Calculated properties

Compound & Case & Method & Remark & Result \\
\hline
In$_2$O$_3$:W (Ia-3, 6.25% of In sites, [W] = 1.9×10²¹ cm⁻³) & charge-neutral periodic doping, site bonded to 6 oxygen atoms, cell fixed to the undoped r2SCAN lattice, dopant site symmetry 2, no spin-orbit interaction & HSE06 on r2SCAN geometries & not checked against measurements; another form is close in energy, and other methods may prefer it & Fermi energy E$_F$ above the conduction-band minimum (CBM) 1.700 eV \\
heavily antimony-doped 3C-SiC (F-43m, doping concentration 3.0×10²¹ cm⁻³, 6.25% C-site substitution) & neutral dopants in a periodic supercell, undoped r2SCAN lattice parameters, without SOC & LAK on r2SCAN geometries & not checked against measurements & ε$_F$ − ε$_c$ for rigid undoped-host bands at matched electron concentration 0.940 eV; rigid-band density of states at the Fermi level of the undoped host at the same electron concentration 5.6e+21 per eV per cm³ \\
InGaZnO4 (R3m) with Ge on 6.25% of the Zn sites (7.7×10²⁰ cm⁻³) & crystal with Ga and Zn in separate layers, periodic array of neutral dopants, at the undoped r2SCAN lattice, no spin-orbit coupling & TASK on r2SCAN geometries & not checked against measurements & ε$_F$ − ε$_c$ for rigid undoped-host bands at matched electron concentration 1.326 eV; rigid-band density of states at the Fermi level of the undoped host at the same electron concentration 2.2e+21 per eV per cm³ \\
InGaZnO$_4$:Ta (R3m, 11.1% substitution on the In site, [Ta] = 1.4×10²¹ cm⁻³) & crystalline, separate Ga and Zn layers, periodic dopants (q = 0), undoped r2SCAN cell, w/o SOC & HSE06 on r2SCAN geometries & not checked against measurements & Fermi level relative to the conduction band minimum of the undoped host at the same electron concentration with a jellium background 2.001 eV \\
P6_3mc ZnO with a substitutional Hf_Zn concentration of 8.8×10²⁰ cm⁻³ (2.08% of Zn sites) & neutral dopants in a periodic supercell, undoped r2SCAN lattice parameters, without SOC & TASK on r2SCAN geometries & not checked against measurements & ε$_F$ − ε$_c$ for rigid undoped-host bands at matched electron concentration 1.400 eV; rigid-band density of states at the Fermi level of the undoped host at the same electron concentration 2.5e+21 per eV per cm³ \\
Si-doped InAs (F-43m, 6.25% of In sites substituted, 1.1×10²¹ cm⁻³) & ordered doping with neutral centers, lattice parameters constrained to undoped r2SCAN+rVV10 values, excluding spin-orbit coupling & TASK on r2SCAN geometries & not checked against measurements; the sampled k-points may miss some valleys & Fermi level relative to the conduction band minimum of the undoped host at the same electron concentration with a jellium background 1.399 eV \\
Si (Fd-3m) doped with 1.56 at.% substitutional Bi (7.7×10²⁰ cm⁻³) & neutral dopants in a periodic supercell, undoped r2SCAN lattice parameters, without SOC & r2SCAN meta-GGA & not checked against measurements & ε$_F$ − ε$_c$ for rigid undoped-host bands at matched electron concentration 0.237 eV; rigid-band density of states at the Fermi level of the undoped host at the same electron concentration 6e+21 per eV per cm³ \\
InGaZnO4 (R3m) with Hf on 11.1% of the In sites (1.4×10²¹ cm⁻³) & crystal with Ga and Zn in separate layers, periodic array of neutral dopants, at the undoped r2SCAN lattice, site symmetry m, no spin-orbit coupling & LAK on r2SCAN geometries & not checked against measurements; another form is close in energy, and other methods may prefer it & Fermi level relative to the conduction band minimum of the undoped host at the same electron concentration with a jellium background 1.312 eV \\
F-43m InAs host with tin incorporated at 3.7% of the indium lattice positions (6.6×10²⁰ cm⁻³) & ordered doping with neutral centers, lattice parameters constrained to undoped r2SCAN+rVV10 values, excluding spin-orbit coupling & TASK on r2SCAN geometries & not checked against measurements & ε$_F$ − ε$_c$ for rigid undoped-host bands at matched electron concentration 1.285 eV; rigid-band density of states at the Fermi level of the undoped host at the same electron concentration 3.5e+21 per eV per cm³ \\
P6_3mc GaN with a substitutional Se_N concentration of 9.2×10²⁰ cm⁻³ (2.08% of N sites) & neutral dopants in a periodic supercell, undoped r2SCAN lattice parameters, without SOC & r2SCAN meta-GGA & not checked against measurements & Fermi energy E$_F$ above the conduction-band minimum (CBM) 1.156 eV \\
Ge (Fd-3m) with Sb on 1.56% of the Ge sites (6.8×10²⁰ cm⁻³) & periodic array of neutral dopants, at the undoped r2SCAN lattice, no spin-orbit coupling, conduction band edge taken at L & LAK on r2SCAN geometries & not checked against measurements; the sampled k-points may miss some valleys & Fermi energy E$_F$ above the conduction-band minimum (CBM) 0.371 eV \\
Si (Fd-3m) with Te on 1.56% of the Si sites (7.7×10²⁰ cm⁻³) & periodic array of neutral dopants, at the undoped r2SCAN lattice, no spin-orbit coupling & HSE06 on r2SCAN geometries & not checked against measurements & Fermi level relative to the conduction band minimum of the undoped host at the same electron concentration with a jellium background 0.363 eV \\